Calculated properties

The band of the antisymmetric N-C stretch of CH3 bonded to N (mixed with the rock of CH3 bonded to N; skeletal bend at Si bonded to two C, N and O; one mode per cell) at the reacting site after the step O-H* + SiMe2(NMe2)2 → O-SiMe2(NMe2)* + HNMe2 on α-cristobalite SiO₂(101) surface with 4.9 single silanol groups per nm² (simulation cell of 1.6 nm²) was studied in rev-vdW-DF2 (remark: such values missed their lab check in r2SCAN+rVV10; the product may have lower forms), where its harmonic wavenumber equals 1123 cm-1.
Within r2SCAN+rVV10, one H2O molecule in hydrogenated amorphous SiCN with 39 atomic percent hydrogen (simulated as Si₃₆N₂₂C₂₈H₅₄) (single-cell bottleneck, center-to-nearest-atom distance 1.24 Å in the pristine glass, closest approach 1.76 Å between H and N, evaluated at the transition state) (remark: the glass is a bond-switching model; for the intact gas, which may also react with the glass) is found to have a harmonic wavenumber of the guest with the glass held still (highest mode) of 3800 cm-1, a harmonic wavenumber of the guest with the glass held still (2nd highest mode) of 3430 cm-1, a harmonic wavenumber of the guest with the glass held still (3rd highest mode) of 1600 cm-1, a harmonic wavenumber of the guest with the glass held still (4th highest mode) of 730 cm-1, a harmonic wavenumber of the guest with the glass held still (5th highest mode) of 520 cm-1 and a harmonic wavenumber of the guest with the glass held still (6th highest mode) of 330 cm-1.
Within ωB97M-V//ωB97X-D3(BJ), the gas-phase dissociation Zn(OMe)⁺ → Zn + OCH3⁺ (rearranged) (remark: not checked against measurements; the ion is at best metastable) is found to have a dissociation energy at 0 K of -0.17 eV.
the CCHCHCC(C)O adsorbate on Ir(111) was studied in r2SCAN+rVV10//rev-vdW-DF2 (remark: the same calculation in rev-vdW-DF2 missed its lab check), where its formation energy (against CH4(g), H2O(g) and H2(g)) equals 7.82 eV.
the bond scission of adsorbed CH₂CHCO that gives CHCHCO* and H* on rhodium (111) was studied in rev-vdW-DF2 (remark: this method missed its lab check), where its activation barrier from the adsorbed reactant equals 0.54 eV.
Ti(NMe2)4 adsorbed on amorphous InGaZnO4 with 6.9 OH per nm² (coverage 0.86 × 10¹⁴ cm⁻², molecular state) was studied in r2SCAN+rVV10 (remark: one small patch, and a learned potential made the glass; the surface is metastable, as it has a lower form), where its shortest bond from adsorbate Ti to surface O equals 2.07 Å, its shortest bond from adsorbate N to surface Ga equals 1.99 Å, its shortest hydrogen bond (O-H···N, from the surface's H to the acceptor) equals 1.88 Å, its largest change in Ti-N bond length on adsorption equals 0.257 Å, its largest change in C-N bond length on adsorption equals 0.025 Å and its largest change in C-H bond length on adsorption equals -0.012 Å.
A surface O atom (bonded to 2 Zr, and to Si of the adsorbate; 0.2 Å above the adsorbate-free surface's top heavy atom) beside reacted Si2Cl6 (split into Cl4Si2 (on O and Zr) and 2 × Cl (on Zr)) on bare monoclinic ZrO2(-111) (coverage 0.75 per nm²) was studied in r2SCAN ΔSCF on r2SCAN+rVV10 geometries (remark: its lab check passed, but had no case like this; other products may be lower), where its core-level O 1s binding energy (from the vacuum level of the adsorbate-free surface, calibrated to one measured line) equals 536.55 eV, its core-level O 1s binding-energy shift (relative to the substrate's own line) equals 1.40 eV, its initial-state part of the O 1s shift (relative to the substrate's own line) equals 0.72 eV and its final-state (screening) part of the O 1s shift (relative to the substrate's own line) equals 0.68 eV.
A Cr_{Hf} center in baddeleyite-type hafnium dioxide (charge +1, spin 1/2, about C1 symmetry, nucleus: O with 1 Cr at 2.07 Å and 3 Hf at 2.17 to 2.29 Å, 2.07 Å from the atom with the most spin) was studied in DD-PBE0 on HSE06 geometries, where its isotropic ¹⁷O hyperfine coupling a equals 0.77 MHz, its axial ¹⁷O hyperfine coupling b (A∥ = a + 2b) equals 3.69 MHz, its quadrupole coupling eQVzz/h of ¹⁷O equals -2.82 MHz and its net spin on the atom (in its Voronoi cell) equals -0.003 electrons.
Within HISS, oxygen atom at a regular site near the amorphous HfO₂/amorphous InGaZnO₄ interface (2.0 Å into the amorphous InGaZnO4 from interface 2, total charge +1, reaction: O-H → H on another O, sought towards the channel's middle) (remark: one path at one site in one model; may include a change elsewhere in the stack; not checked against measurements) is found to have a reaction energy (final less initial state) of -0.60 eV.
A Zn atom (bonded to 4 O; 3.98 Å from the defect) at an O vacancy holding two H (charge +2; as one H on metal and a hydroxyl; the missing O was bonded to 2 In and 2 Zn; nearest metals Zn at 2.0 Å, In at 2.1 Å, In at 2.6 Å, Zn at 3.0 Å and Zn at 3.0 Å) in amorphous oxide of In and Zn in the atomic ratio 1:2 was studied in r2SCAN meta-GGA (remark: such values missed their lab check; a learned potential made the glass), where its quadrupole coupling C_Q of ⁶⁷Zn equals 25.5 MHz and its field-gradient asymmetry η equals 0.34.
Within LDA on PBEsol geometries, disorder due to antisite defects in cubic Mo₃Al (No. 223) (LRO parameter 0.75, ordered = 1, random = 0) is found to have a density of states at the Fermi level of 0.57 states/(eV atom) and an energy above the perfect crystal of 0.112 eV/atom.
Within PBE0-D3(BJ)//ωB97X-D3(BJ), the gas-phase addition Ta((CH3)3CN)(N(CH3)2)3 + BH3 → TaH(BH2NC(CH3)3)(N(CH3)2)3 (remark: not checked against measurements) is found to have a reaction enthalpy at 298 K of -134.9 kJ/mol.
A Cuᵢ center in cubic C (carbon) (No. 227) (q = +1, without phonon-carrier scattering) was studied in PBEsol (partly with r2SCAN force constants) + T-matrix and Boltzmann transport (remark: the same calculation in r2SCAN missed its lab check on dopants that give free carriers; may not be converged in the phonon mesh; from a small supercell, whose images affect the defect strongly; rough, as a distortion around the defect is nearly unstable), where its lattice thermal conductivity at 300 K (1e17 defects/cm³) equals 2250 W/(m K), its lattice thermal conductivity at 300 K (1e18 defects/cm³) equals 2050 W/(m K), its lattice thermal conductivity at 300 K (1e19 defects/cm³) equals 1200 W/(m K), its lattice thermal conductivity at 300 K (1e20 defects/cm³) equals 284 W/(m K) and its lattice thermal conductivity at 300 K (1e21 defects/cm³) equals 45.1 W/(m K).
Within rev-vdW-DF2, the reaction Ru(C6H6)(chd)* → Ru(chd)* + C6H6* on Ru/Si-terminated CsCl-type RuSi(110) (chd: 1,3-cyclohexadiene) (remark: this method missed its lab check; only an estimate, as no saddle converged) is found to have an activation barrier from the adsorbed reactant of 2.15 eV and an energy of the transition state relative to the gas-phase reactant of 1.31 eV.
The etch step *TaOF2 + *F → TaOF3(g) (the Ta is an adatom, and takes F from the terrace) on Ta(110) with 0.8 F/nm² on the terrace (cell area 1.23 nm²) was studied in r2SCAN+rVV10 (remark: its electronic state is in doubt), where its Ta-F distance at the transition state (a bond that the reaction forms) equals 2.15 Å, its Ta-F distance at the transition state (a bond that the reaction breaks, shortest of 3) equals 2.70 Å, its Ta-F distance at the transition state (a bond that the reaction breaks, longest of 3) equals 4.36 Å and its lower bound on the transition state's imaginary frequency equals 62 cm-1.
Interstitial B diffusion in zinc-blende SiGe (No. 216) (an ordered alloy, path: the lowest for long-range travel, charge +1) was studied in r2SCAN meta-GGA (remark: a rival form or path lies close; not checked against measurements), where its migration barrier at a hydrostatic volume change of -1.5% equals 0.646 eV, its migration barrier at a hydrostatic volume change of +1.5% equals 0.721 eV, its migration barrier at -2% biaxial strain in the (001) plane in the most favourable orientation equals 0.719 eV, its migration barrier at +2% biaxial strain in the (001) plane in the most favourable orientation equals 0.792 eV, its migration barrier at -1% strain under uniaxial stress along [110] in the most favourable orientation equals 0.695 eV and its migration barrier at +1% strain under uniaxial stress along [110] in the most favourable orientation equals 0.640 eV.
C_{O}–C_{Al} in α-aluminium oxide (No. 167) (charge +3, C1 symmetry, local vibrational mode: the highest of 4, shared by the defect's C and C) was studied in r2SCAN meta-GGA (remark: its lab check passed, but had no case like this; the structure may be metastable in r2SCAN), where its isotope shift of the harmonic wavenumber (¹³C in place of ¹²C at both of the defect's C) equals -47.6 cm-1.
Within HSE06 hybrid DFT, a Rh_{Si} center in Si (silicon) (charge 0, spin 1/2, about C3v symmetry, nucleus: Rh with 4 Si at 2.30 to 2.34 Å, part of the defect, 2.34 Å from the atom with the most spin) (remark: transition-metal guests' couplings missed their lab check; sensitive to the k-mesh; the orbital term is left out, and may be large) is found to have an isotropic ¹⁰³Rh hyperfine coupling a of -0.58 MHz and an axial ¹⁰³Rh hyperfine coupling b (A∥ = a + 2b) of -18.4 MHz.
Within r2SCAN meta-GGA, a Zn atom (with a share of the trapped electrons; neighbours O at 1.94, 2.03 and 2.13 Å; nearest metal Zn at 2.40 Å; 3.83 Å from the defect) at an O vacancy holding one H (charge -1; as H on metal; the missing O was bonded to 2 In and 2 Zn; nearest metals Zn at 1.8 Å, In at 2.0 Å, In at 2.3 Å, Zn at 2.4 Å and Zn at 3.3 Å) in amorphous oxide of In and Zn in the atomic ratio 1:3 (remark: a learned potential made the glass; it may ionize in a larger cell; metals trap two of the electrons, and in HSE06 such forms are almost never as stable as charge +1) is found to have a gain of s electrons in the atom's sphere (relative to the same atom without the defect) of 0.10.
Within RPBE//rev-vdW-DF2, CH₃C(O)NCH* → CH₃C(O)N* + CH* on Ni(111) (remark: not checked against measurements) is found to have a reaction energy (each species adsorbed separately) of -0.42 eV.
Within harmonic transition-state theory on rev-vdW-DF2, the reaction Cu(hfac)(vtms)* → Cu(hfac)* + vtms* on Al-terminated θ-CuAl2(001) precovered with 5.5 CH3 per nm² (1.83 nm² cell, hfac: hexafluoroacetylacetonate, vtms: vinyltrimethylsilane, SiC5H12) (remark: this method missed its lab check on clean surfaces' barriers; the surface itself rearranges; the layer rearranges into a higher form than its reference, and a lower one may exist; it may split as it lands; the saddle has no imaginary mode on a rigid slab; may be too fast, as any rise to the separated fragments isn't counted; further bonds break past the saddle) is found to have a log10 of the forward rate constant in s⁻¹ (200 °C) of 2.1, a log10 of the forward rate constant in s⁻¹ (300 °C) of 4.2 and a log10 of the forward rate constant in s⁻¹ (400 °C) of 5.7.
Within G₀W₀@r2SCAN + r2SCAN+rVV10 relaxation energies, an As_{Se} center in cristobalite-like germanium diselenide (No. 122) (remark: not converged with the cell's size; not checked against measurements) is found to have a transition level above valence band (+1/0) of 0.58 eV and a transition level above valence band (0/-1) of 1.51 eV.
Within r2SCAN meta-GGA, an As_{Ce} center in cubic cerium(IV) oxide (remark: this charge state isn't settled) is found to have a Bader charge of the As atom (defect charge -1) of 1.83 e.
Within harmonic transition-state theory on r2SCAN+rVV10//rev-vdW-DF2, the reaction cyclo[CH2CH2CHCHCH]* → CpH* + H* on Al/Ir-terminated IrAl(110) (remark: the same calculation in rev-vdW-DF2 missed its lab check on barriers) is found to have a log10 of the forward rate constant in s⁻¹ (200 °C) of 7.2, a log10 of the forward rate constant in s⁻¹ (300 °C) of 8.3, a log10 of the forward rate constant in s⁻¹ (400 °C) of 9.1 and a log10 of the backward rate constant in s⁻¹ (300 °C, per site at unit coverages) of 0.1.
Within r2SCAN+rVV10, Si dangling bond with mixed Ge/O/Si backbonding near the interface of a HfO₂/SiO₂ stack on Si₀.₇₅Ge₀.₂₅(001) pseudomorphic to Si (0.6 Å into the Si0.75Ge0.25 from interface 1, the upper (001) face of Si0.75Ge0.25 against SiO2, total charge 0, reaction: among the atoms of Si-Cl + H2O, a step that breaks Si-Cl and O-H and forms Si-O, Hf-Cl and O-H) (remark: one path at one site in one model; not checked against measurements) is found to have a reaction energy (final less initial state) of -1.99 eV.
the aq. reaction forming Ta(O)Br(OH)₂ plus Ta(O)(OH)₃ from HBr plus Ta(O)(OH)₂(OTa(O)(OH)₂) (in pure water, 1 M undissociated molecules, continuum solvation only) was studied in r2SCAN-D4/SMD//B3LYP-D4 (remark: checked against only a few measurements), where its Gibbs energy of reaction at 25 °C equals -10.9 kJ/mol.
Within r2SCAN+rVV10, MoO₂Cl₂ adsorbed on the clean Al(111) surface (coverage 0.91 × 10¹⁴ cm⁻², molecular state) (remark: partly dissociated, with a bond stretched by over 18%; at best metastable, as a reacted form is lower in r2SCAN+rVV10) is found to have a deformation energy of the surface of 0.85 eV, a deformation energy of the adsorbate of 5.74 eV, an interaction energy of the deformed adsorbate and surface of -8.90 eV, a nonlocal dispersion term of the adsorption energy of -0.42 eV, a zero-point energy change on adsorption of 0.00 eV and a highest harmonic wavenumber of the adsorbate of 693 cm-1.
Within ωB97M-V//ωB97X-D3(BJ), the gas-phase dissociative ionization e⁻ + iPrNH2 → CH3CH(CH2)NH2 + H⁺ + 2 e⁻ (parent molecule: isopropylamine) is found to have a thermochemical threshold energy at 0 K of 17.78 eV.
the splitting of a free AgCl(N₂) molecule into neutral Ag(N₂) and Cl fragments was studied in B2GP-PLYP-D3(BJ)//ωB97X-D3(BJ) (remark: not checked against measurements; a ligand is only loosely held, with no true bond), where its bond dissociation energy at 0 K equals 3.64 eV.
Within transition-state theory on ωB97M-V//PBE0-D3(BJ), the gas-phase reaction B(nPr)Cl2 → BHCl2 + propene (remark: not checked against measurements) is found to have a log10 of the high-pressure rate constant in s⁻¹ (200 °C) of -4.7, a log10 of the high-pressure rate constant in s⁻¹ (300 °C) of -1.6 and a log10 of the high-pressure rate constant in s⁻¹ (400 °C) of 0.6.
non-crystalline Al₃Ta (quenched from the liquid, stationary atoms) was studied in PBEsol + Kubo-Greenwood (remark: the same calculation in r2SCAN missed its lab check on glasses; a learned potential made the glass), where its residual resistivity equals 166 μΩ cm.
cleavage of chlorine from surface-bound SiHCl₃, with SiHCl₂ and Cl both staying adsorbed, on C54-TiSi₂(111) terminated by silicon was studied in rev-vdW-DF2 (remark: not checked against measurements; an adsorbed state has a lower form, perhaps behind a barrier; a pose with a barely broken bond is lower), where its reaction energy (each species adsorbed separately) equals -0.53 eV.